DFT results

At the LDA level, rutile TiO2 with 1 Si for Ti in 8 formula units ((110) film clamped to the lattice of SnO2, space group P1, the ideal rutile cell's axes a ≤ b) (remark: the same calculation in r2SCAN+rVV10 missed its lab check; for one orientation of the dopants; the cell is polar, so this may be a frozen ferroelectric's response; r2SCAN+rVV10 missed a lab check of how strain shifts anatase's soft mode; undoped rutile TiO2 comes out much too soft) shows a soft TO mode frequency for E ∥ a of 84 cm⁻¹, a wavenumber of the soft transverse optical phonon polarised along b of 95 cm⁻¹, a wavenumber of the soft transverse optical phonon polarised along c of 84 cm⁻¹, a proportion of the ionic dielectric response along a arising from the soft phonon of 0.13, a soft-mode share of the b-axis lattice permittivity of 0.15 and a Δε_soft/ε_ion along c of 0.19. According to LDA, a periodic stack of TiO2 and SnO2 (101) layers sharing one rutile lattice (layers alternately 1 and 1 cation planes thick, stress-free, space group Pc, axes in the ideal rutile setting) (remark: the same calculation in r2SCAN+rVV10 missed its lab check; the cell is polar, so this may be a frozen ferroelectric's response; undoped rutile TiO2 comes out much too soft) has a soft TO mode frequency for E ∥ a of 103 cm⁻¹, a wavenumber of the soft transverse optical phonon polarised along b of 98 cm⁻¹, a wavenumber of the soft transverse optical phonon polarised along c of 103 cm⁻¹, a proportion of the ionic dielectric response along a arising from the soft phonon of 0.25, a soft-mode share of the b-axis lattice permittivity of 0.50 and a Δε_soft/ε_ion along c of 0.24. At the LDA level, Ce-doped rutile TiO2 (4 Ce replacing Ti in 8 formula units) (single quasi-random cell, stress σ = 0, SG P1, a ≤ b (ideal rutile axes)) (remark: the same calculation in r2SCAN+rVV10 missed its lab check; the rutile cell is partly reconstructed; the cell is polar, so this may be a frozen ferroelectric's response; undoped rutile TiO2 comes out much too soft) shows a soft TO mode frequency for E ∥ a of 184 cm⁻¹, a wavenumber of the soft transverse optical phonon polarised along b of 188 cm⁻¹, a wavenumber of the soft transverse optical phonon polarised along c of 240 cm⁻¹, a proportion of the ionic dielectric response along a arising from the soft phonon of 0.16, a soft-mode share of the b-axis lattice permittivity of 0.12 and a Δε_soft/ε_ion along c of 0.13. According to LDA, KTaO3 crystallized in a perovskite lattice ((001) epilayer with -3% biaxial strain, sp. gr. I4cm, pseudocubic a ≤ b) (remark: the same calculation in r2SCAN+rVV10 missed its lab check; functionals give different space groups; the cell is polar, so this may be a frozen ferroelectric's response; r2SCAN+rVV10 missed a lab check of how strain shifts anatase's soft mode; the soft mode is very sensitive to the pseudopotentials) has a soft TO mode frequency for E ∥ a of 170 cm⁻¹, a wavenumber of the soft transverse optical phonon polarised along b of 170 cm⁻¹, a wavenumber of the soft transverse optical phonon polarised along c of 82 cm⁻¹, a proportion of the ionic dielectric response along a arising from the soft phonon of 0.52, a soft-mode share of the b-axis lattice permittivity of 0.52 and a Δε_soft/ε_ion along c of 0.25. At the r²SCAN+rVV10 level, In/Ta co-substituted anatase TiO2 with 4 In and 4 Ta on the Ti sublattice per 8 f.u. (energetically most favorable arrangement found, stress-free (P2/c), referred to the ideal anatase cell with a ≤ b) (remark: this method missed its lab check) shows a soft TO mode frequency for E ∥ a of 217 cm⁻¹, a wavenumber of the soft transverse optical phonon polarised along b of 217 cm⁻¹, a wavenumber of the soft transverse optical phonon polarised along c of 280 cm⁻¹, a proportion of the ionic dielectric response along a arising from the soft phonon of 0.12, a soft-mode share of the b-axis lattice permittivity of 0.12 and a Δε_soft/ε_ion along c of 0.14. At the PBEsol level, TiO2 in the rutile structure with Nd on 1 of the Ti sites and F on 1 of the O sites in 8 formula units (most stable configuration found, cell and ions fully relaxed, P1 symmetry, ideal rutile axes (a ≤ b)) (remark: the same calculation in r2SCAN+rVV10 missed its lab check; the rutile cell is partly reconstructed; the cell is polar, so this may be a frozen ferroelectric's response; undoped rutile TiO2 comes out much too soft) shows a soft TO mode frequency for E ∥ a of 213 cm⁻¹, a wavenumber of the soft transverse optical phonon polarised along b of 213 cm⁻¹, a wavenumber of the soft transverse optical phonon polarised along c of 213 cm⁻¹, a proportion of the ionic dielectric response along a arising from the soft phonon of 0.35, a soft-mode share of the b-axis lattice permittivity of 0.29 and a Δε_soft/ε_ion along c of 0.08. At the PBEsol level, KNbO3 crystallized in a perovskite lattice (coherent (001) layer, biaxial misfit strain um = +2%, Amm2 phase, pseudo-cubic axes ordered a ≤ b) (remark: the same calculation in r2SCAN+rVV10 missed its lab check; the cell is polar, so this may be a frozen ferroelectric's response; r2SCAN+rVV10 missed a lab check of how strain shifts anatase's soft mode) shows a soft TO mode frequency for E ∥ a of 280 cm⁻¹, a wavenumber of the soft transverse optical phonon polarised along b of 280 cm⁻¹, a wavenumber of the soft transverse optical phonon polarised along c of 147 cm⁻¹, a proportion of the ionic dielectric response along a arising from the soft phonon of 0.37, a soft-mode share of the b-axis lattice permittivity of 0.38 and a Δε_soft/ε_ion along c of 0.81. At the r²SCAN+rVV10 level, Al/Sb co-substituted anatase TiO2 with 2 Al and 2 Sb on the Ti sublattice per 8 f.u. (energetically most favorable arrangement found, stress-free (C2/m), referred to the ideal anatase cell with a ≤ b) (remark: this method missed its lab check) shows a soft TO mode frequency for E ∥ a of 179 cm⁻¹, a wavenumber of the soft transverse optical phonon polarised along b of 77 cm⁻¹, a wavenumber of the soft transverse optical phonon polarised along c of 398 cm⁻¹, a proportion of the ionic dielectric response along a arising from the soft phonon of 0.18, a soft-mode share of the b-axis lattice permittivity of 0.12 and a Δε_soft/ε_ion along c of 0.18. According to r²SCAN+rVV10, perovskite SrTiO3:Sc,F (1 Sc_Ti + 1 F_O per 8 f.u.) (stress-free monoclinic Cm phase, most stable ordering found, pseudocubic frame with a ≤ b ≤ c) (remark: this method missed its lab check; the cell is polar, so this may be a frozen ferroelectric's response; omits the quantum motion that keeps real SrTiO3 non-polar) has a soft TO mode frequency for E ∥ a of 41 cm⁻¹, a wavenumber of the soft transverse optical phonon polarised along b of 41 cm⁻¹, a wavenumber of the soft transverse optical phonon polarised along c of 133 cm⁻¹, a proportion of the ionic dielectric response along a arising from the soft phonon of 0.37, a soft-mode share of the b-axis lattice permittivity of 0.37 and a Δε_soft/ε_ion along c of 0.25. At the LDA level, SrTiO3 crystallized in a perovskite lattice ((111) film clamped to the lattice of SrNbO3, space group Cc, pseudocubic axes a ≤ b ≤ c) (remark: the same calculation in r2SCAN+rVV10 missed its lab check; the cell is polar, so this may be a frozen ferroelectric's response; r2SCAN+rVV10 missed a lab check of how strain shifts anatase's soft mode; omits the quantum motion that keeps real SrTiO3 non-polar) shows a soft TO mode frequency for E ∥ a of 52 cm⁻¹, a wavenumber of the soft transverse optical phonon polarised along b of 51 cm⁻¹, a wavenumber of the soft transverse optical phonon polarised along c of 51 cm⁻¹, a proportion of the ionic dielectric response along a arising from the soft phonon of 0.26, a soft-mode share of the b-axis lattice permittivity of 0.42 and a Δε_soft/ε_ion along c of 0.40. At the LDA level, rutile TiO2 ((100) film at +3% biaxial strain, space group Pnn2, the ideal rutile cell's axes) (remark: the same calculation in r2SCAN+rVV10 missed its lab check; the cell is polar, so this may be a frozen ferroelectric's response; r2SCAN+rVV10 missed a lab check of how strain shifts anatase's soft mode; undoped rutile TiO2 comes out much too soft) shows a soft TO mode frequency for E ∥ a of 154 cm⁻¹, a wavenumber of the soft transverse optical phonon polarised along b of 119 cm⁻¹, a wavenumber of the soft transverse optical phonon polarised along c of 153 cm⁻¹, a proportion of the ionic dielectric response along a arising from the soft phonon of 0.97, a soft-mode share of the b-axis lattice permittivity of 0.98 and a Δε_soft/ε_ion along c of 0.93. At the r²SCAN+rVV10 level, Si-doped rutile TiO2 (1 Si replacing Ti in 8 formula units) ((110) epi layer, fully strained to MoO2, sp. gr. Cm, ideal rutile cell setting, a ≤ b) (remark: this method missed its lab check; for one orientation of the dopants; the cell is polar, so this may be a frozen ferroelectric's response; r2SCAN+rVV10 missed a lab check of how strain shifts anatase's soft mode; undoped rutile TiO2 comes out much too soft) shows a soft TO mode frequency for E ∥ a of 102 cm⁻¹, a wavenumber of the soft transverse optical phonon polarised along b of 102 cm⁻¹, a wavenumber of the soft transverse optical phonon polarised along c of 143 cm⁻¹, a proportion of the ionic dielectric response along a arising from the soft phonon of 0.11, a soft-mode share of the b-axis lattice permittivity of 0.11 and a Δε_soft/ε_ion along c of 0.11. At the LDA level, anatase TiO2 with 2 Bi for Ti and 1 O vacancy in 16 formula units (lowest arrangement found, stress-free, space group P-1, the ideal anatase cell's axes a ≤ b) (remark: the same calculation in r2SCAN+rVV10 missed its lab check; the anatase cell is partly reconstructed) shows a soft TO mode frequency for E ∥ a of 251 cm⁻¹, a wavenumber of the soft transverse optical phonon polarised along b of 198 cm⁻¹, a wavenumber of the soft transverse optical phonon polarised along c of 22 cm⁻¹, a proportion of the ionic dielectric response along a arising from the soft phonon of 0.19, a soft-mode share of the b-axis lattice permittivity of 0.18 and a Δε_soft/ε_ion along c of 0.16. At the LDA level, perovskite CaTiO3:Ge (1 Ge_Ti per 8 f.u.) (equilibrium P-1 lattice, pseudocubic axes a, b, c from shortest to longest) (remark: the same calculation in r2SCAN+rVV10 missed its lab check) shows a soft TO mode frequency for E ∥ a of 105 cm⁻¹, a wavenumber of the soft transverse optical phonon polarised along b of 115 cm⁻¹, a wavenumber of the soft transverse optical phonon polarised along c of 107 cm⁻¹, a proportion of the ionic dielectric response along a arising from the soft phonon of 0.17, a soft-mode share of the b-axis lattice permittivity of 0.20 and a Δε_soft/ε_ion along c of 0.12. According to r²SCAN+rVV10, perovskite CaTiO3:Hf (7 Hf_Ti per 8 f.u.) (single quasirandom supercell, fully relaxed at zero pressure, P-1 phase, pseudocubic lattice parameters a ≤ b ≤ c) (remark: this method missed its lab check) has a soft TO mode frequency for E ∥ a of 92 cm⁻¹, a wavenumber of the soft transverse optical phonon polarised along b of 246 cm⁻¹, a wavenumber of the soft transverse optical phonon polarised along c of 195 cm⁻¹, a proportion of the ionic dielectric response along a arising from the soft phonon of 0.17, a soft-mode share of the b-axis lattice permittivity of 0.09 and a Δε_soft/ε_ion along c of 0.14. According to r²SCAN+rVV10, Ruddlesden-Popper Sr3Ti2O7 with 2 Ti replaced by Zr per 2 formula units (lowest arrangement found, stress-free, space group P21/m, the ideal Ruddlesden-Popper cell's axes a ≤ b) (remark: this method missed its lab check; functionals disagree on whether it's polar; its symmetry isn't settled) has a soft TO mode frequency for E ∥ a of 103 cm⁻¹, a wavenumber of the soft transverse optical phonon polarised along b of 103 cm⁻¹, a wavenumber of the soft transverse optical phonon polarised along c of 185 cm⁻¹, a proportion of the ionic dielectric response along a arising from the soft phonon of 0.35, a soft-mode share of the b-axis lattice permittivity of 0.35 and a Δε_soft/ε_ion along c of 0.18.